rev-vdW-DF2 gives an ordered monolayer of the amine C6H7N (R-NH2 → RNH2*, R = phenyl) on clean h-La2O3(0001) surface (4.99 molecules/nm², 2 per cell) (remark: this kind of calculation missed its lab check; such tilts were far too large) a mean θ_tilt (tail axis to surface normal) of 30.5 degrees.
rev-vdW-DF2 predicts that an ordered monolayer of the silanetriol C12H12O3Si (O-H* + R-Si(OH)3 → O-Si(OH)2R* + H2O, R = biphenyl-4-yl) on 4H-SiC(0001), with one OH on each top Si atom (4.88 molecules per nm², 2 per cell) (remark: this kind of calculation missed its lab check; on the hexagonally stacked one of this polytype's two terraces; such tilts were far too large; the silanes aren't cross-linked; a packing that reacted further is lower, so the layer may not last) has a mean θ_tilt (tail axis to surface normal) of 13.5 degrees.
rev-vdW-DF2 predicts that an ordered monolayer of the phosphonic acid C10H6F17O3P (R-PO(OH)2 → RPO3H* + H*, R = 1H,1H,2H,2H-perfluorodecyl, H* on a surface anion) on unmodified MgO (100) surface (3.79 molecules/nm², 2 per cell) (remark: this kind of calculation missed its lab check; such tilts were far too large; protons moved, so the layer isn't quite the equation's product; the molecules pull a cation off the surface, and may etch it) has a mean θ_tilt (tail axis to surface normal) of 22.5 degrees.
rev-vdW-DF2 predicts that an ordered monolayer of the phosphonic acid C6H2F5O3P (R-PO(OH)2 → RPO3H* + ½ H2, R = pentafluorophenyl) on pristine (111) facet of Ir (3.14 molecules/nm², 2 per cell) (remark: this kind of calculation missed its lab check; such tilts were far too large) has a mean θ_tilt (tail axis to surface normal) of 10.5 degrees.
rev-vdW-DF2 gives an ordered monolayer of the carboxylic acid C13H10O2 (R-COOH → RCOO* + ½ H2, R = biphenyl-4-yl) on bare Cu(100) (5.26 molecules per nm², 2 per cell) (remark: this kind of calculation missed its lab check; such tilts were far too large) a mean θ_tilt (tail axis to surface normal) of 7.5 degrees.
rev-vdW-DF2 gives an ordered monolayer of the alcohol C10H5F17O (R-OH → RO* + ½ H2, R = 1H,1H,2H,2H-perfluorodecyl) on pristine (0001) facet of Ru (3.17 molecules/nm², 2 per cell) (remark: this kind of calculation missed its lab check; such tilts were far too large) a mean θ_tilt (tail axis to surface normal) of 36 degrees.
rev-vdW-DF2 gives an ordered monolayer of the amine C6H7N (R-NH2 → RNH2*, R = phenyl) on unmodified GaN (10-10) surface (4.06 molecules/nm², 2 per cell) (remark: this kind of calculation missed its lab check; such tilts were far too large; protons moved, so the layer isn't quite the equation's product) a mean θ_tilt (tail axis to surface normal) of 46.5 degrees.
rev-vdW-DF2 predicts that an ordered monolayer of the phosphonic acid C6H7O3P (R-PO(OH)2 → RPO3* + H2, R = phenyl) on pristine (111) facet of Rh (4.6 molecules/nm², 2 per cell) (remark: this kind of calculation missed its lab check; such tilts were far too large) has a mean θ_tilt (tail axis to surface normal) of 1.5 degrees.
rev-vdW-DF2 gives an ordered monolayer of the carboxylic acid C13H26O2 (R-COOH → RCOO* + H*, R = dodecyl, H* on a surface anion) on clean rutile GeO2(110) (3.74 molecules/nm², 2 per cell) (remark: this kind of calculation missed its lab check; sensitive to the slab's thickness; such tilts were far too large) a mean θ_tilt (tail axis to surface normal) of 48.5 degrees.
rev-vdW-DF2 predicts that an ordered monolayer of the carboxylic acid C19H38O2 (R-COOH → RCOO* + ½ H2, R = octadecyl) on bare CoSi2(111), ending in a Si-Co-Si trilayer (5.47 molecules/nm², 2 per cell) (remark: this kind of calculation missed its lab check; such tilts were far too large) has a mean θ_tilt (tail axis to surface normal) of 38 degrees.
rev-vdW-DF2 gives an ordered monolayer of the phosphonic acid C6H2F5O3P (R-PO(OH)2 → RPO3H* + ½ H2, R = pentafluorophenyl) on pristine (110) facet of Ta (3.72 molecules/nm², 2 per cell) (remark: this kind of calculation missed its lab check; such tilts were far too large) a mean θ_tilt (tail axis to surface normal) of 21.5 degrees.